| Compound | Space group | Theory | Result |
|---|---|---|---|
| KPrSiS4 | P21 | r2SCAN+rVV10 and r2SCAN | second-order elastic constant C11 64.7 GPa; second-order elastic constant C12 15.1 GPa; second-order elastic constant C13 15.8 GPa; second-order elastic constant C22 57.1 GPa; second-order elastic constant C23 10.3 GPa; second-order elastic constant C33 42.2 GPa |
| KSe3 | C2 | r2SCAN+rVV10 and r2SCAN | second-order elastic constant C11 26.7 GPa; second-order elastic constant C12 3.3 GPa; second-order elastic constant C13 12.5 GPa; second-order elastic constant C22 34.0 GPa; second-order elastic constant C23 10.1 GPa; second-order elastic constant C33 27.9 GPa |
| MnTiSnO6 | P42nm | r2SCAN+U and HSE06 | second-order elastic constant C11 288 GPa; second-order elastic constant C12 198 GPa; second-order elastic constant C13 157 GPa; second-order elastic constant C33 461 GPa; second-order elastic constant C44 121 GPa; second-order elastic constant C66 223 GPa |
| Ta3WP6O24 | #146 | r2SCAN+U and HSE06 | second-order elastic constant C15 -3.4 GPa |
| AlZnLa3S7 | #173 | r2SCAN | second-order elastic constant C11 112 GPa; second-order elastic constant C12 35.0 GPa; second-order elastic constant C13 47.8 GPa; second-order elastic constant C33 64.2 GPa; second-order elastic constant C44 32.8 GPa |
| ordered Mg0.5Zn0.5Te | #31 | r2SCAN+rVV10 and r2SCAN | second-order elastic constant C11 72.8 GPa; second-order elastic constant C12 23.5 GPa; second-order elastic constant C13 35.9 GPa; second-order elastic constant C22 73.9 GPa; second-order elastic constant C23 38.8 GPa; second-order elastic constant C33 59.9 GPa |
| NiCO4 | #4 | r2SCAN+U and HSE06 | second-order elastic constant C11 149 GPa; second-order elastic constant C12 41.1 GPa; second-order elastic constant C13 53.2 GPa; second-order elastic constant C22 95.1 GPa; second-order elastic constant C23 47.9 GPa; second-order elastic constant C33 196 GPa |
| SrLiB3S6 | #9 | r2SCAN | second-order elastic constant C46 4.0 GPa |
| Ag2CdSnS4 | Pmn21 | r2SCAN+rVV10 and r2SCAN | second-order elastic constant C11 76.4 GPa; second-order elastic constant C12 48.1 GPa; second-order elastic constant C13 44.1 GPa; second-order elastic constant C22 75.6 GPa; second-order elastic constant C23 51.1 GPa; second-order elastic constant C33 95.2 GPa |
| KCa4B3O9 | #40 | r2SCAN | second-order elastic constant C11 193 GPa; second-order elastic constant C12 55.9 GPa; second-order elastic constant C13 56.2 GPa; second-order elastic constant C22 143 GPa; second-order elastic constant C23 75.1 GPa; second-order elastic constant C33 208 GPa |
| Ca4LuO10B3 | #8 | r2SCAN | second-order elastic constant C46 6.5 GPa |
| V3TiO8 | #9 | r2SCAN+U and HSE06 | second-order elastic constant C46 -5.0 GPa |
| Ca4GeS5 | I4 | r2SCAN | second-order elastic constant C11 124 GPa; second-order elastic constant C12 29.5 GPa; second-order elastic constant C13 19.9 GPa; second-order elastic constant C33 128 GPa; second-order elastic constant C44 26.6 GPa; second-order elastic constant C66 40.2 GPa |
| GaFeSr2O5 | #36 | r2SCAN+U and HSE06 | second-order elastic constant C11 234 GPa; second-order elastic constant C12 75.0 GPa; second-order elastic constant C13 55.1 GPa; second-order elastic constant C22 128 GPa; second-order elastic constant C23 88.8 GPa; second-order elastic constant C33 135 GPa |
| defect chalcopyrite Ga2CdS4 | - | r2SCAN | second-order elastic constant C16 2.0 GPa |
| KHTeOF4 | #4 | r2SCAN | second-order elastic constant C44 4.9 GPa; second-order elastic constant C55 10.5 GPa; second-order elastic constant C66 8.8 GPa; second-order elastic constant C15 3.5 GPa; second-order elastic constant C25 1.6 GPa; second-order elastic constant C35 4.0 GPa |
| GaInAg2S4 | #82 | r2SCAN | second-order elastic constant C16 0.2 GPa |
| ZnSrOSe | #186 | r2SCAN | second-order elastic constant C11 114 GPa; second-order elastic constant C12 51.2 GPa; second-order elastic constant C13 38.9 GPa; second-order elastic constant C33 86.9 GPa; second-order elastic constant C44 30.9 GPa |
| CuSiAsS | R3m | r2SCAN | second-order elastic constant C11 155 GPa; second-order elastic constant C12 58.2 GPa; second-order elastic constant C13 41.8 GPa; second-order elastic constant C33 170 GPa; second-order elastic constant C44 39.0 GPa; second-order elastic constant C14 -12.3 GPa |
| NbTaScO6 | #102 | r2SCAN and HSE06 | second-order elastic constant C11 288 GPa; second-order elastic constant C12 199 GPa; second-order elastic constant C13 168 GPa; second-order elastic constant C33 368 GPa; second-order elastic constant C44 92.9 GPa; second-order elastic constant C66 210 GPa |
| C10H24BrN2NaO5 | C2 | r2SCAN+rVV10 and r2SCAN | second-order elastic constant C11 26.6 GPa; second-order elastic constant C12 15.6 GPa; second-order elastic constant C13 15.4 GPa; second-order elastic constant C22 31.1 GPa; second-order elastic constant C23 13.7 GPa; second-order elastic constant C33 28.3 GPa |
| α-GeTe | R3m | r2SCAN+rVV10 and r2SCAN | second-order elastic constant C11 101 GPa; second-order elastic constant C12 19.6 GPa; second-order elastic constant C13 21.2 GPa; second-order elastic constant C33 42.0 GPa; second-order elastic constant C44 34.4 GPa; second-order elastic constant C14 -20.8 GPa |
| GaScSr2Se5 | #36 | r2SCAN+rVV10 and r2SCAN | second-order elastic constant C44 22.4 GPa; second-order elastic constant C55 39.2 GPa; second-order elastic constant C66 30.0 GPa |
| Ga3LaCaS7 | #4 | r2SCAN | second-order elastic constant C46 3.4 GPa |